Computed values

crystal, space group, method, calculated bandgap [eV]
InGaSe2, Pmn21, AM05, 0.92